Computed values

We ran DFT (r2SCAN) on Rb substituting for K (site 2 of 2) in K2LaYO4 [P2/m] (1 in 8) and found that its substitution energy is 0.3 eV.

We ran PET-MAD-S 1.6 (machine-learned potential) on Sb substituting for Ta in Ta2AlC MAX phase [P63/mmc] (1 in 16) and found that its substitution energy is 4.6 eV.

We ran DFT (r2SCAN) on a substitutional germanium impurity at the arsenic site (site 6 of 6) in Al7As6P [Cm] (1 in 18) and found that its substitution energy is 2.3 eV.

When Ge substituting for In in InAlP2 [I-42d] (1 in 8) is calculated with vdW-DF3-opt2, the substitution energy is 1.1 eV.

When a substitutional gallium impurity at the aluminum site (site 2 of 2) in Al3La9N2 [P-3m1] (1 in 6) is calculated with MACE-MPA-0 (machine-learned potential), the substitution energy is -0.3 eV.

When K substituting for Cs (10-fold site) in CsPH [P1] (1 in 12) is calculated with SG4, the substitution energy is 0.2 eV.

We ran DFT-PBEsol on As substituting for Ge in Au3Cu2Ge [P4/mmm] (1 in 4) (remark: doubtful) and found that its substitution energy is 0.3 eV.

We ran BLYP on a substitutional tin impurity at the aluminum site (site 2 of 2) in Al3GaIn4P8 [Cm] (1 in 6) (remark: doubtful: it includes the strain energy of another functional's geometry) and found that its substitution energy is 2.6 eV.

When a substitutional bismuth impurity at the antimony site (next to 2 Sb and 4 Sn) in Sb3Sn [Pmm2] (1 in 24) is calculated with DFT (r2SCAN) (remark: doubtful: the cells may differ in a second way, such as a distortion that only some of them made, so their differences needn't come from the stated change), the substitution energy is 0.1 eV.

When a substitutional rubidium impurity at the barium site in B8 BaO (1 in 18) is calculated with vdW-DF-cx (remark: doubtful: it includes the strain energy of another functional's geometry), the substitution energy is 3.6 eV.

When a substitutional gallium impurity at the gold site in AuNbZr6 [C2/m] (1 in 4) is calculated with DFT-PBEsol (remark: doubtful), the substitution energy is -0.2 eV.

We ran PET-MAD-S 1.6 (machine-learned potential) on a substitutional iodine impurity at the tellurium site (next to 3 As) in As2Sn2Te5 [P-3m1] (1 in 20) (remark: doubtful: it includes the strain energy of another functional's geometry) and found that its substitution energy is -0.1 eV.

We ran PET-OMat-S (machine-learned potential) on a substitutional mercury impurity at the gallium site (site 1 of 3) in Ga4Ni3RhY2 [C222] (1 in 12) and found that its substitution energy is 1.3 eV.

When a substitutional antimony impurity at the phosphorus site in wurtzite BP [P6_3mc] (1 in 36) is calculated with DFT-PBEsol, the substitution energy is 2.5 eV.

When Au substituting for Nb (11-fold site) in Nb5Si3 [Fmmm] (1 in 20) is calculated with DFT (r2SCAN) (remark: doubtful), the substitution energy is 2.4 eV.

We ran r2SCAN+SOC on a substitutional tin impurity at the arsenic site (next to 4 In) in AlAs2In3Sb2 [Pmm2] (1 in 8) (remark: doubtful: it includes the strain energy of another functional's geometry) and found that its substitution energy is 1.4 eV.